DFT results

We ran PBEsol + Landauer transport on the Ti-substituted Σ5 (310)[001] STGB (Ni site) of CsCl-type NiAl (number of solute atoms per unit GB area = 3.86 nm⁻²) (remark: the same calculation in r2SCAN missed its lab check on pure metals' clean boundaries; may not be converged) and found that its additional specific resistance due to the solute is 0.546 fΩ m², its area-specific resistance is 1.10 fΩ m², its mean electron reflection probability is 52.6 % and its ballistic Landauer conductance per unit area is 0.4772 ×10¹⁵ S/m². When substitutional Mo on Co sites at the Σ11 (113)[1-10] STGB in fluorite CoSi2 (number of solute atoms per unit GB area = 1.07 nm⁻²) is calculated with PBEsol + Landauer transport (remark: the same calculation in r2SCAN missed its lab check on pure metals' clean boundaries; may not be converged), the additional specific resistance due to the solute is -0.12 fΩ m², the area-specific resistance is 1.75 fΩ m², the mean electron reflection probability is 58.7 % and the ballistic Landauer conductance per unit area is 0.3347 ×10¹⁵ S/m². When interstitial C at the asymmetric Σ51 (1 -4 0)/(-10 -2 7) GB (48.9°) in bcc Mo (number 77 of 123 candidate sites, most stable first, ranked by a machine-learned force field, solute areal density 0.81 nm⁻²) is calculated with r2SCAN + Landauer transport (remark: this method missed its lab check on pure metals' clean boundaries), the additional specific resistance due to the solute is 0.047 fΩ m², the area-specific resistance is 1.07 fΩ m², the 1 − T̄ for electrons incident from the (1 -4 0) grain (T̄ = mean transmission probability) is 57.5 %, the 1 − T̄ for electrons incident from the (-10 -2 7) grain (T̄ = mean transmission probability) is 55.3 % and the ballistic Landauer conductance per unit area is 0.5290 ×10¹⁵ S/m². We ran LAK + Landauer transport on tungsten at the Σ5 [001](210) symmetrical tilt grain boundary in fcc copper (taking the place of copper atoms, 1.17 solute atoms per square nanometre) (remark: the same calculation in r2SCAN missed its lab check on pure metals' clean boundaries; may not be converged) and found that its additional specific resistance due to the solute is 0.322 fΩ m², its area-specific resistance is 0.467 fΩ m², its mean electron reflection probability is 35.0 % and its ballistic Landauer conductance per unit area is 0.7500 ×10¹⁵ S/m². When H at the symmetric tilt GB in hcp Ru with boundary plane (20-21) and tilt axis [1-210] (interstitial, 4.18 solute atoms/nm²) is calculated with LAK + Landauer transport (remark: the same calculation in r2SCAN missed its lab check on pure metals' clean boundaries; may not be converged), the additional specific resistance due to the solute is 0.019 fΩ m², the area-specific resistance is 0.486 fΩ m², the mean electron reflection probability is 42.2 % and the ballistic Landauer conductance per unit area is 0.8699 ×10¹⁵ S/m². When B at the Σ11 (113)[1-10] STGB in fcc Ir (interstitial, 1.17 solute atoms/nm²) is calculated with PBEsol + spin-orbit coupling + Landauer transport (remark: the same calculation in r2SCAN missed its lab check on pure metals' clean boundaries; may not be converged), the additional specific resistance due to the solute is 0.002 fΩ m², the area-specific resistance is 0.331 fΩ m², the mean electron reflection probability is 39.1 % and the ballistic Landauer conductance per unit area is 1.182 ×10¹⁵ S/m². We ran LAK + Landauer transport on N_i at the (101) twin boundary in NiSi (MnP structure) (number of solute atoms per unit GB area = 0.99 nm⁻²) (remark: the same calculation in r2SCAN missed its lab check on pure metals' clean boundaries; a lower structure may exist; may not be converged) and found that its additional specific resistance due to the solute is 0.63 fΩ m², its area-specific resistance is 2.38 fΩ m², its mean electron reflection probability is 59.5 % and its ballistic Landauer conductance per unit area is 0.2500 ×10¹⁵ S/m². We ran PBEsol + Landauer transport on Cu substituting for Ru at the Σ5 (310)[001] symmetric tilt grain boundary in CsCl-type RuAl (3.55 solute atoms per nm²) (remark: the same calculation in r2SCAN missed its lab check on pure metals' clean boundaries; the solute hardly binds there; the solute's site lies off the boundary plane; may not be converged) and found that its additional specific resistance due to the solute is -0.23 fΩ m², its area-specific resistance is 2.01 fΩ m², its mean electron reflection probability is 72.5 % and its ballistic Landauer conductance per unit area is 0.3607 ×10¹⁵ S/m². We ran r2SCAN + Landauer transport on H at the asymmetric 35.4° grain boundary (1 -4 1)/(-11 -4 5) (Σ27) in L12 Al3Sc (lowest-energy decoration found, 1.88 solute atoms per nm²) (remark: this method missed its lab check on pure metals' clean boundaries) and found that its additional specific resistance due to the solute is -0.014 fΩ m², its area-specific resistance is 1.75 fΩ m², its 1 − T̄ for electrons incident from the (1 -4 1) grain (T̄ = mean transmission probability) is 50.6 %, its 1 − T̄ for electrons incident from the (-11 -4 5) grain (T̄ = mean transmission probability) is 49.4 % and its ballistic Landauer conductance per unit area is 0.2854 ×10¹⁵ S/m².